Relaxed structures from a DFT study of interstitial H near the interface of HfSiO4 on Si(001)

They can include metastable forms and reference structures, such as a clean host or a free molecule. Learned potentials proposed many of the starting structures, and made any amorphous part.

A periodic cell (H9Hf38O176Si246, charge -1), relaxed in HSE06:
469
Lattice="10.8885 10.8885 0 -10.8885 10.8885 0 -1.2979 0.0441 32.6726" pbc="T T T"
O 1.19 3.933 0.098
O 3.595 6.815 0.098
O 1.189 14.822 0.099
O 3.595 17.703 0.099
O -1.638 12.31 0.164
O 9.249 12.311 0.164
Si 4.825 5.769 0.446
Si 4.825 16.657 0.446
Si 0.245 5.225 0.474
Si -5.263 10.244 0.461
Si 5.625 10.244 0.455
Si 0.244 16.113 0.476
Si -3.464 8.655 0.647
Si 7.424 8.655 0.645
Si -2.777 13.386 0.639
Si 8.111 13.386 0.638
Si 2.55 7.924 0.734
Si -0.535 11.23 0.709
Si 10.351 11.23 0.709
Si 2.55 18.812 0.735
Si 2.272 2.884 0.767
Si 2.271 13.772 0.766
Si -1.564 4.181 1.74
Si -1.565 15.069 1.742
Si -4.442 6.871 1.803
Si 6.446 6.872 1.804
Si -4.401 12.127 1.772
Si 6.486 12.126 1.769
Si 3.842 4.149 1.911
Si -7.044 9.523 1.866
Si 3.845 9.524 1.863
Si -1.704 9.572 1.899
Si 9.182 9.572 1.899
Si 3.843 15.036 1.91
Si 1.038 1.411 2.062
Si 1.103 6.727 2.07
Si 1.039 12.299 2.063
Si 1.103 17.615 2.071
Si -3.004 5.487 3.099
Si -3.005 16.376 3.1
Si -0.334 8.172 3.233
Si -8.422 10.88 3.241
Si 2.468 10.879 3.241
Si -5.697 13.57 3.158
Si 5.192 13.569 3.157
Si -0.335 19.061 3.233
Si -0.315 2.847 3.3
Si -5.765 8.145 3.291
Si 5.122 8.148 3.292
Si -3.036 10.916 3.291
Si 7.851 10.917 3.29
Si -0.314 13.735 3.301
Si 2.505 5.427 3.393
Si 2.506 16.313 3.392
Si -4.329 14.971 4.502
Si 6.561 14.969 4.501
Si -1.7 6.815 4.571
Si -4.39 9.529 4.625
Si 1.078 9.521 4.576
Si 6.497 9.531 4.626
Si -7.083 12.271 4.58
Si -1.668 12.314 4.61
Si 3.807 12.27 4.581
Si 9.218 12.315 4.609
Si -1.701 17.705 4.571
Si 1.076 20.411 4.575
Si 1.078 4.102 4.69
Si 3.818 6.825 4.706
Si 1.08 14.989 4.69
Si 3.821 17.711 4.704
Si -0.277 10.917 5.923
Si 10.607 10.918 5.922
Si -5.674 16.312 5.947
Si 5.216 16.309 5.947
Si 2.441 2.707 5.985
Si -0.317 5.488 5.966
Si -3.026 8.164 5.97
Si 2.418 8.195 5.994
Si 7.86 8.166 5.97
Si -5.747 10.908 5.962
Si 5.141 10.91 5.966
Si 2.443 13.593 5.985
Si -3.016 13.657 5.96
Si 7.871 13.657 5.963
Si -0.316 16.376 5.963
Si 2.419 19.083 5.988
Si -1.654 4.114 7.335
Si -4.36 6.793 7.346
Si 1.047 6.835 7.324
Si -1.639 9.547 7.282
Si -7.106 9.557 7.34
Si 3.783 9.559 7.346
Si 9.245 9.55 7.282
Si -9.82 12.242 7.335
Si 1.073 12.239 7.337
Si -4.377 12.275 7.298
Si 6.512 12.278 7.304
Si -7.071 14.979 7.3
Si -1.652 15.002 7.332
Si 3.821 14.975 7.302
Si -4.363 17.685 7.347
Si 1.05 17.723 7.318
Si 2.437 5.464 8.641
Si -3.011 10.899 8.635
Si 7.874 10.899 8.643
Si 2.438 16.35 8.634
Si -0.293 2.736 8.684
Si -3.002 5.453 8.724
Si -5.742 8.171 8.684
Si -0.296 8.201 8.673
Si 5.146 8.174 8.691
Si -8.464 10.901 8.713
Si 2.427 10.901 8.723
Si -5.722 13.629 8.664
Si -0.289 13.624 8.68
Si 5.165 13.628 8.675
Si -3.001 16.343 8.717
Si -0.294 19.089 8.663
Si -1.682 1.368 10.022
Si 1.098 4.109 10.015
Si -7.122 6.81 10.034
Si -1.639 6.846 10.044
Si 3.764 6.815 10.041
Si -4.354 9.541 10.02
Si 6.53 9.545 10.033
Si -7.073 12.283 10.023
Si -1.678 12.253 10.014
Si 3.819 12.279 10.038
Si 1.103 14.995 10.01
Si -1.635 17.738 10.034
Si -4.384 4.085 10.065
Si -9.831 9.524 10.053
Si 1.062 9.521 10.062
Si -4.384 14.972 10.053
Si -3.051 2.689 11.421
Si -5.758 5.463 11.402
Si -0.255 5.484 11.368
Si -8.472 8.162 11.42
Si -3.011 8.187 11.412
Si 2.42 8.165 11.44
Si -11.216 10.89 11.37
Si -5.711 10.918 11.369
Si -0.325 10.894 11.368
Si 5.166 10.908 11.396
Si -3.043 13.584 11.405
Si -8.401 13.664 11.375
Si 2.483 13.664 11.38
Si -5.75 16.35 11.39
Si -0.257 16.37 11.354
Si -3.003 19.07 11.406
Si -1.651 4.111 12.647
Si -9.795 12.265 12.616
Si 1.099 12.259 12.62
Si -1.645 15 12.642
Si -4.402 6.825 12.749
Si 3.82 9.547 12.747
Si -7.062 9.553 12.702
Si -4.396 17.712 12.733
Si 1.065 6.797 12.824
Si -1.665 9.554 12.784
Si -4.408 12.238 12.825
Si 6.473 12.232 12.848
Si -7.065 15.007 12.808
Si 3.824 14.998 12.821
Si 1.064 17.686 12.806
Si -1.672 20.444 12.789
Si -0.243 2.751 13.914
Si -0.239 13.642 13.905
Si -3.046 5.393 14.027
Si -8.45 10.93 13.986
Si 2.408 10.924 14.019
Si -3.038 16.287 14.012
Si -5.725 8.242 14.126
Si 5.174 8.205 14.134
Si -0.331 19.056 14.14
Si 2.477 5.467 14.199
Si -0.332 8.178 14.152
Si 7.827 10.842 14.213
Si -3.049 10.862 14.191
Si -5.736 13.634 14.219
Si 5.13 13.618 14.25
Si 2.462 16.36 14.189
Si -1.594 1.44 15.267
Si -1.59 12.341 15.267
Si 1.049 4.035 15.389
Si -1.81 6.822 15.401
Si 1.129 9.537 15.407
Si -9.746 9.557 15.367
Si 1.042 14.927 15.393
Si -1.817 17.714 15.405
Si -7.036 6.872 15.529
Si 3.85 6.866 15.543
Si -7.222 12.276 15.481
Si 3.647 12.259 15.518
Si -4.28 14.961 15.546
Si -4.292 4.066 15.556
Si -4.371 9.489 15.666
H 3.775 9.541 15.682
Si 6.487 9.479 15.684
Si -0.502 5.306 16.552
Si -11.028 11.079 16.561
Si -0.154 11.074 16.56
Si -0.509 16.198 16.553
Si -5.264 5.876 16.688
Si -5.27 16.75 16.686
Si -2.531 2.967 16.778
Si -8.157 8.535 16.799
Si 2.895 8.673 16.753
Si -5.998 10.794 16.805
Si -2.533 13.86 16.775
Si -3.561 7.542 16.87
Si 4.844 10.755 16.856
Si -8.89 13.328 16.856
Si 1.987 13.329 16.863
Si -3.576 18.427 16.872
O -1.525 4.201 17.207
O -1.528 15.094 17.214
O -9.99 12.147 17.309
O 0.881 12.152 17.303
O -7.054 9.652 17.501
O 0.303 6.186 17.645
H -0.944 10.369 17.599
H -0.901 21.224 17.594
O 0.298 17.078 17.652
O 3.935 9.672 17.824
O -2.668 2.065 18.097
H -5.65 5.515 18.074
O -5.541 11.703 18.096
O 5.339 11.773 18.093
O -2.69 12.963 18.097
H -5.626 16.367 18.075
O 2.136 8.24 18.222
O -8.82 8.218 18.26
O -8.541 13.853 18.344
O 2.321 13.867 18.351
O -3.245 7.547 18.479
O -3.246 18.416 18.482
Hf 0.651 7.235 19.224
Hf 0.581 18.06 19.285
O -7.733 11.544 19.616
Si -6.102 11.899 19.594
Si 4.784 11.924 19.595
O -0.95 8.58 19.748
O 3.153 11.586 19.675
Hf 3.229 9.427 19.841
O -11.196 11.354 19.826
O -0.318 11.365 19.831
O -0.969 19.462 19.76
Hf -7.695 9.431 19.873
Hf -2.05 12.635 19.948
Hf -2.043 1.75 19.951
O -1.064 5.908 19.991
Hf -9.367 13.003 19.979
Hf 1.534 13.011 19.999
O -1.071 16.788 20.011
O -0.11 3.274 20.144
O -6.737 7.751 20.06
O 4.162 7.748 20.174
O -5.804 13.351 20.21
O 5.098 13.368 20.236
O -0.122 14.16 20.161
O 1.943 6.281 20.295
Hf -2.607 7.309 20.338
O -9.616 9.231 20.32
O 1.289 9.258 20.291
O -3.385 11.304 20.3
O 7.534 11.295 20.31
O -6.562 15.957 20.268
O 4.35 15.965 20.253
O 1.953 17.156 20.293
Hf -2.645 18.194 20.349
O -2.546 3.663 20.449
Si -0.208 9.864 20.482
O -5.685 10.553 20.463
O 5.216 10.578 20.467
O -2.562 14.547 20.455
Si -0.225 20.745 20.491
Si -1.157 4.421 20.705
Si -1.172 15.293 20.725
Si 3.516 17.284 20.714
Si 3.494 6.383 20.761
Si -6.643 14.521 21.001
Si 4.253 14.537 21.007
O -8.18 14.069 21.085
O 2.71 14.105 21.093
O -3.284 9.004 21.256
O 7.588 8.998 21.254
Si -4.261 10.376 21.427
Si 6.625 10.384 21.428
O -3.812 6.249 21.654
O -3.829 17.127 21.656
O -9.501 11.851 21.885
O 1.381 11.869 21.908
O -7.718 9.777 22.047
O -0.599 9.917 22.045
O -1.547 1.672 22.113
O 3.172 9.788 22.08
O -1.565 12.555 22.11
O -0.616 20.806 22.051
O -0.912 4.758 22.281
O -7.279 6.62 22.291
O 3.568 6.561 22.348
O -1.584 7.383 22.344
O -0.928 15.641 22.297
O -1.603 18.266 22.347
O -5.977 14.769 22.492
O 4.911 14.796 22.502
O -5.147 9.252 22.592
O 5.741 9.261 22.602
Si -8.225 11.194 22.709
Si 2.661 11.204 22.724
O -3.973 11.457 22.652
O 6.925 11.465 22.653
O -7.066 12.253 22.933
O 3.813 12.274 22.945
Si -2.875 12.561 23.122
Si 8.025 12.566 23.12
Si -1.217 6.055 23.208
Hf -3.534 8.014 23.169
Si -1.234 16.944 23.218
Hf -3.555 18.91 23.178
Hf -4.313 5.056 23.309
Hf -6.75 8.211 23.324
Hf 4.108 8.214 23.296
Hf -11.074 11.293 23.302
Hf -0.188 11.291 23.302
Hf -4.332 15.946 23.314
O -3.544 3.119 23.363
O -3.565 13.996 23.375
O -5.146 6.972 23.874
O 5.732 6.971 23.866
O -2.625 5.913 24.043
O -8.8 8 24.036
O 2.071 8.006 24.034
O -9.046 10.904 24.091
O 1.837 10.919 24.108
O -2.639 16.793 24.052
O 0.045 6.193 24.182
Hf -6.309 13.583 24.194
Hf 4.576 13.597 24.196
O 0.039 17.094 24.177
O -1.989 11.885 24.35
O 8.907 11.889 24.351
O -3.036 9.128 24.659
O 7.852 9.13 24.665
Si 1.335 6.83 24.889
Si 1.335 17.72 24.886
O -0.242 10.034 24.951
O -5.222 12.202 25.025
O 5.683 12.225 25.015
O -0.238 20.926 24.95
O -5.25 4.402 25.168
O 2.43 5.68 25.235
O -6.922 9.221 25.178
O 3.963 9.203 25.165
O -5.261 15.283 25.167
O 2.425 16.565 25.23
O -7.869 14.025 25.325
O 3.02 14.027 25.337
Hf -9.155 9.446 25.715
Hf 1.729 9.446 25.714
Hf -2.034 10.32 25.789
Hf 8.856 10.322 25.79
Si 2.53 4.397 26.213
O 0.95 7.693 26.2
Si 2.528 15.29 26.218
O 0.95 18.585 26.197
Si -4.982 11.993 26.583
Si 5.91 11.999 26.572
Si -6.374 9.284 26.704
Si 4.517 9.281 26.688
O 1.079 4.265 26.945
O -3.451 11.563 26.921
O 7.438 11.564 26.92
O 1.078 15.16 26.95
O -1.066 1.18 26.968
O -1.067 12.066 26.967
O -5.255 8.177 27.08
O 5.638 8.179 27.074
O -5.838 10.745 27.091
O 5.048 10.747 27.059
Hf -5.173 4.432 27.204
O -9.69 10.648 27.206
O 1.191 10.636 27.216
Hf -5.175 15.319 27.204
O -5.251 13.392 27.306
O 5.636 13.394 27.305
O -1.913 9.187 27.416
O -1.909 20.077 27.416
O -7.738 9.119 27.539
O 3.157 9.122 27.531
O -7.296 15.501 27.451
O 3.594 15.511 27.452
O -3.259 4.722 27.742
O -3.26 15.61 27.742
Si -10.687 11.665 27.828
Si 0.199 11.662 27.828
O -9.768 12.901 28.415
O 1.121 12.9 28.409
Si -5.1 7.657 28.631
Si 5.788 7.658 28.625
O -5.705 17.036 28.645
O -5.702 6.147 28.652
Hf -2.486 11.983 28.678
Hf 8.403 11.982 28.677
Hf 0.596 4.093 28.784
Hf 0.595 14.98 28.788
O -1.322 3.209 28.888
Si -2.419 8.897 28.91
O -1.324 14.097 28.888
Si -2.419 19.785 28.909
Si -2.244 4.596 28.99
O -3.516 7.694 29.001
Si -2.245 15.484 28.99
O -3.516 18.582 28.996
O -0.925 5.604 29.072
O -7.364 11.732 29.088
O 3.529 11.731 29.078
O -0.926 16.492 29.073
O -11.481 11.185 29.19
O -0.595 11.19 29.194
O -3.046 10.27 29.48
O 7.843 10.269 29.478
O -5.995 8.562 29.602
O 4.893 8.562 29.597
Si -8.592 12.582 29.594
Si 2.3 12.58 29.586
O -5.635 14.703 29.563
O 5.253 14.701 29.563
Hf 3.681 5.04 29.707
O 1.612 5.712 29.651
Hf -7.547 9.778 29.684
Hf 3.341 9.777 29.676
Hf 3.681 15.928 29.708
O 1.611 16.598 29.656
O -1.094 8.504 29.83
O -3.713 12.967 29.786
O 7.177 12.966 29.785
O -1.095 19.39 29.83
O -9.284 8.784 29.938
O 1.605 8.781 29.935
O -8.488 14.195 29.897
O 2.403 14.192 29.892
O -3.163 4.549 30.333
O -3.164 15.438 30.333
Si -4.335 3.397 30.435
Hf 0.168 7.01 30.409
Si -4.335 14.286 30.435
Hf 0.166 17.897 30.412
O -9.326 11.559 30.624
O 1.568 11.556 30.616
Hf -10.706 10.097 30.752
Hf 0.185 10.097 30.75
O 3.965 5.385 31.599
O -7.045 10.257 31.586
O 3.844 10.256 31.58
O 3.965 16.272 31.6
O -0.944 6.093 31.742
O -0.947 16.981 31.744
H -4.335 8.299 31.952
H 6.555 8.296 31.952
O -4.76 14.073 31.97
O 6.128 14.073 31.969
O 0.409 8.418 32.065
O -11.928 10.779 32.075
O -1.035 10.78 32.075
O 0.408 19.305 32.066
H -9.222 13.117 32.34
H 1.662 13.116 32.336
